At the HSE06 on r2SCAN geometries level, an O atom (bonded to 1 In, 1 Ga and 2 Zn; 3.81 Å from the defect) at interstitial H (charge -1; as H on metal; nearest metals Zn at 1.8 Å, In at 2.0 Å, In at 2.4 Å, Ga at 2.7 Å and Ga at 2.7 Å) in amorphous InGaZnO4 (cooled at 3 K/ps) (remark: such values missed their lab check; a learned potential made the glass; usually not the lowest form at this charge) shows an oxygen-17 quadrupolar coupling C_Q of -2.89 MHz.